Task: estimate the r²SCAN+rVV10 result for the band of the antisymmetric N-H stretch of weakly hydrogen-bonded NH2 bonded to Hf and Si (the higher in wavenumber of 2 such; one mode per cell) at the reacting site before the step N-HfCl(NH2)2* + NH3 → N-Hf(NH2)3* + HCl (earlier: HfCl4 binds at N-H and loses Cl as HCl, then NH3 replaces the grafted group's Cl with NH2, releasing HCl (twice)) on β-Si₃N₄(0001) (NH₂: 6.0 nm⁻², NH: 6.0 nm⁻²) (1.5 nm² per periodic cell) (remark: such values missed their lab check in r2SCAN+rVV10; rough for a hydrogen-bonded group).
Answer: anharmonic wavenumber estimated from a Morse potential 3438 1/cm

Q: What does r²SCAN+rVV10 give for the band of the O-H stretch of weakly hydrogen-bonded OH bonded to Si (the lower in wavenumber of 2 such; one mode per cell) at the reacting site before the step O-HfBr3* + NH3 → O-HfBr2(NH2)* + HBr (earlier: HfBr4 binds at O-H and loses Br as HBr) on α-cristobalite SiO₂(101) slab bearing 4.9 single silanols (≡Si-OH) per square nanometer of surface (1.6 nm² per periodic cell) (remark: such values missed their lab check in r2SCAN+rVV10; rough for a hydrogen-bonded group)?
A: The anharmonic wavenumber estimated from a Morse potential is 3408 1/cm.

Q: What does r²SCAN+rVV10 give for the band of the O-H stretch of hydrogen-bonded OH bonded to Ga and In (one mode per cell) at the reacting site before the step O-H* + AlMe3 → O-AlMe2* + CH4 on amorphous InGaZnO4 with 6.9 OH per nm² (1.2 nm² cell) (remark: such values missed their lab check in r2SCAN+rVV10; one small patch, and a learned potential made the glass; rough for a hydrogen-bonded group)?
A: The anharmonic wavenumber estimated from a Morse potential is 3111 1/cm.

Q: What does r²SCAN+rVV10 give for the band of the O-H stretch of hydrogen-bonded OH bonded to two Hf and Mo (one mode per cell) at the reacting site after the step N-H* + MoO2Cl2 → N-MoO2Cl* + HCl on aminated monoclinic HfO2(001), with 3.8 bridging NH2 and 3.8 bridging OH per nm² (1.1 nm² cell) (remark: such values missed their lab check in r2SCAN+rVV10; the product may have lower forms; rough for a hydrogen-bonded group)?
A: The anharmonic wavenumber estimated from a Morse potential is 3409 1/cm.